First-principles data

With BEEF-vdW, we obtain for Tl₂CaO₄ [Cmcm] (compare: elements) a formation energy calculated with the BEEF-vdW functional of -1.324 eV atom⁻¹ and a formation energy uncertainty from the BEEF-vdW ensemble of 0.225 eV atom⁻¹.
With BEEF-vdW, we obtain for ScMoTcRu [F4̄3m] (compare: elements) a formation energy calculated with the BEEF-vdW functional of -0.268 eV atom⁻¹ and a formation energy uncertainty from the BEEF-vdW ensemble of 0.088 eV atom⁻¹.
With BEEF-vdW, we obtain for OsBe₂ [Fd3̄m] (compare: mixture) a formation energy calculated with the BEEF-vdW functional of -0.260 eV atom⁻¹, a formation energy uncertainty from the BEEF-vdW ensemble of 0.020 eV atom⁻¹, a spread of ΔE = E − E(competing-phase mixture) of 46 meV atom⁻¹ and a fraction of the ensemble in which it is lower in energy than the mixture of competing phases of 38 %.
Calculations on Th₂Ni₂I [P6₃/mmc] (compare: mixture) with BEEF-vdW yield a formation energy calculated with the BEEF-vdW functional of -0.605 eV atom⁻¹, a formation energy uncertainty from the BEEF-vdW ensemble of 0.099 eV atom⁻¹, a spread of ΔE = E − E(competing-phase mixture) of 29 meV atom⁻¹ and a fraction of the ensemble in which it is lower in energy than the mixture of competing phases of 1 %.
With BEEF-vdW, we obtain for LiCaScF₆ [P3̄1c] (compare: mixture) a formation energy calculated with the BEEF-vdW functional of -3.877 eV atom⁻¹, a formation energy uncertainty from the BEEF-vdW ensemble of 0.258 eV atom⁻¹, a spread of ΔE = E − E(competing-phase mixture) of 36 meV atom⁻¹ and a fraction of the ensemble in which it is lower in energy than the mixture of competing phases of 81 %.
With BEEF-vdW, we obtain for strontium thorate (SrThO₃) [R3c] (compare: mixture) a formation energy calculated with the BEEF-vdW functional of -3.434 eV atom⁻¹, a formation energy uncertainty from the BEEF-vdW ensemble of 0.335 eV atom⁻¹, a spread of ΔE = E − E(competing-phase mixture) of 43 meV atom⁻¹ and a fraction of the ensemble in which it is lower in energy than the mixture of competing phases of 14 %.
Calculations on chalcopyrite CuBSe₂ (compare: mixture) with BEEF-vdW yield a formation energy calculated with the BEEF-vdW functional of -0.090 eV atom⁻¹, a formation energy uncertainty from the BEEF-vdW ensemble of 0.057 eV atom⁻¹, a spread of ΔE = E − E(competing-phase mixture) of 20 meV atom⁻¹ and a fraction of the ensemble in which it is lower in energy than the mixture of competing phases of 0.0 %.
Experimentally, Ni2Al3 (P-3m1) has a formation enthalpy of -282.4 kJ/mol (hexagonal, 298 K). Calculations on delta-Ni₂Al₃ (compare: elements) with BEEF-vdW yield a formation energy calculated with the BEEF-vdW functional of -0.594 eV atom⁻¹ and a formation energy uncertainty from the BEEF-vdW ensemble of 0.089 eV atom⁻¹.
Calculations on CaTi₂O₄ [Cmcm] (compare: mixture) with BEEF-vdW yield a formation energy calculated with the BEEF-vdW functional of -2.968 eV atom⁻¹, a formation energy uncertainty from the BEEF-vdW ensemble of 0.318 eV atom⁻¹, a spread of ΔE = E − E(competing-phase mixture) of 23 meV atom⁻¹ and a fraction of the ensemble in which it is lower in energy than the mixture of competing phases of 10 %.
Calculations on LiNi₂H₃ [C2/c] (compare: mixture) with BEEF-vdW yield a formation energy calculated with the BEEF-vdW functional of -0.087 eV atom⁻¹, a formation energy uncertainty from the BEEF-vdW ensemble of 0.065 eV atom⁻¹, a spread of ΔE = E − E(competing-phase mixture) of 66 meV atom⁻¹ and a fraction of the ensemble in which it is lower in energy than the mixture of competing phases of 26 %.
Calculations on Ti₂NiP₂ [Pmn2₁] (compare: mixture) with BEEF-vdW yield a formation energy calculated with the BEEF-vdW functional of -1.041 eV atom⁻¹, a formation energy uncertainty from the BEEF-vdW ensemble of 0.123 eV atom⁻¹, a spread of ΔE = E − E(competing-phase mixture) of 27 meV atom⁻¹ and a fraction of the ensemble in which it is lower in energy than the mixture of competing phases of 2 %.
Calculations on lithium cyanate (LiOCN) [R3m] (compare: mixture) with BEEF-vdW yield a formation energy calculated with the BEEF-vdW functional of -1.032 eV atom⁻¹, a formation energy uncertainty from the BEEF-vdW ensemble of 0.125 eV atom⁻¹, a spread of ΔE = E − E(competing-phase mixture) of 21 meV atom⁻¹ and a fraction of the ensemble in which it is lower in energy than the mixture of competing phases of 0.0 %.
With BEEF-vdW, we obtain for MnNi₃Be₄ [I4/mmm] (compare: mixture) a formation energy calculated with the BEEF-vdW functional of -0.341 eV atom⁻¹, a formation energy uncertainty from the BEEF-vdW ensemble of 0.029 eV atom⁻¹, a spread of ΔE = E − E(competing-phase mixture) of 14 meV atom⁻¹ and a fraction of the ensemble in which it is lower in energy than the mixture of competing phases of 1 %.
Calculations on NaRh2AsO6 [C2/m] (compare: mixture) with BEEF-vdW yield a formation energy calculated with the BEEF-vdW functional of -1.087 eV atom⁻¹, a formation energy uncertainty from the BEEF-vdW ensemble of 0.180 eV atom⁻¹, a spread of ΔE = E − E(competing-phase mixture) of 41 meV atom⁻¹ and a fraction of the ensemble in which it is lower in energy than the mixture of competing phases of 76 %.
Calculations on La4CNTeCl3 [R3m] (compare: mixture) with BEEF-vdW yield a formation energy calculated with the BEEF-vdW functional of -1.489 eV atom⁻¹, a formation energy uncertainty from the BEEF-vdW ensemble of 0.157 eV atom⁻¹, a spread of ΔE = E − E(competing-phase mixture) of 28 meV atom⁻¹ and a fraction of the ensemble in which it is lower in energy than the mixture of competing phases of 0.0 %.
With BEEF-vdW, we obtain for NbB₃ [C2/m] (compare: mixture) a formation energy calculated with the BEEF-vdW functional of -0.503 eV atom⁻¹, a formation energy uncertainty from the BEEF-vdW ensemble of 0.099 eV atom⁻¹, a spread of ΔE = E − E(competing-phase mixture) of 9 meV atom⁻¹ and a fraction of the ensemble in which it is lower in energy than the mixture of competing phases of 0.0 %.
With BEEF-vdW, we obtain for LaPtGe [P6̄m2] (compare: structure) a formation energy calculated with the BEEF-vdW functional of -1.063 eV atom⁻¹, a formation energy uncertainty from the BEEF-vdW ensemble of 0.099 eV atom⁻¹, an ensemble spread of the energy difference from the lower-energy structure in the trial report of 17 meV atom⁻¹ and an ensemble probability of a negative energy relative to the trial's reported lower-energy structure of 35 %.
Calculations on HfNbSe4 [R3m] (compare: mixture) with BEEF-vdW yield a formation energy calculated with the BEEF-vdW functional of -1.036 eV atom⁻¹, a formation energy uncertainty from the BEEF-vdW ensemble of 0.101 eV atom⁻¹, a spread of ΔE = E − E(competing-phase mixture) of 4 meV atom⁻¹ and a fraction of the ensemble in which it is lower in energy than the mixture of competing phases of 0.0 %.
With BEEF-vdW, we obtain for ordered FeSe₁.₅S₀.₅ [Pm] (compare: mixture) a formation energy calculated with the BEEF-vdW functional of -0.282 eV atom⁻¹, a formation energy uncertainty from the BEEF-vdW ensemble of 0.118 eV atom⁻¹, a spread of ΔE = E − E(competing-phase mixture) of 3 meV atom⁻¹ and a fraction of the ensemble in which it is lower in energy than the mixture of competing phases of 0.0 %.
As measured, CaAl2O4 (P21/c) has a formation enthalpy of -3.4444 eV/atom (298.15 K). Calculations on monocalcium aluminate (CaAl₂O₄) [Fd3̄m] (compare: structure) with BEEF-vdW yield a formation energy calculated with the BEEF-vdW functional of -2.950 eV atom⁻¹, a formation energy uncertainty from the BEEF-vdW ensemble of 0.368 eV atom⁻¹, an ensemble spread of the energy difference from the lower-energy structure in the trial report of 12 meV atom⁻¹ and an ensemble probability of a negative energy relative to the trial's reported lower-energy structure of 0.0 %.
In experiments on LuF3 (orthorhombic, Pnma), the formation enthalpy is -1680 kJ/mol, or -4.353 eV/atom (298 K). Calculations on lutetium fluoride (LuF₃) [R3̄c] (compare: structure) with BEEF-vdW yield a formation energy calculated with the BEEF-vdW functional of -4.166 eV atom⁻¹, a formation energy uncertainty from the BEEF-vdW ensemble of 0.240 eV atom⁻¹, an ensemble spread of the energy difference from the lower-energy structure in the trial report of 65 meV atom⁻¹ and an ensemble probability of a negative energy relative to the trial's reported lower-energy structure of 63 %.
With BEEF-vdW, we obtain for NaSeO₃ [P2₁/m] (compare: mixture) (remark: relaxed again to a volume 8% larger than its try's) a formation energy calculated with the BEEF-vdW functional of -1.119 eV atom⁻¹, a formation energy uncertainty from the BEEF-vdW ensemble of 0.117 eV atom⁻¹, a spread of ΔE = E − E(competing-phase mixture) of 14 meV atom⁻¹ and a fraction of the ensemble in which it is lower in energy than the mixture of competing phases of 0.0 %.
Calculations on Lu2NBr2 [P-3m1] (compare: mixture) with BEEF-vdW yield a formation energy calculated with the BEEF-vdW functional of -1.623 eV atom⁻¹, a formation energy uncertainty from the BEEF-vdW ensemble of 0.147 eV atom⁻¹, a spread of ΔE = E − E(competing-phase mixture) of 35 meV atom⁻¹ and a fraction of the ensemble in which it is lower in energy than the mixture of competing phases of 3 %.
Calculations on TiCoH4 [P4/nmm] (compare: mixture) with BEEF-vdW yield a formation energy calculated with the BEEF-vdW functional of -0.063 eV atom⁻¹, a formation energy uncertainty from the BEEF-vdW ensemble of 0.082 eV atom⁻¹, a spread of ΔE = E − E(competing-phase mixture) of 38 meV atom⁻¹ and a fraction of the ensemble in which it is lower in energy than the mixture of competing phases of 0.0 %.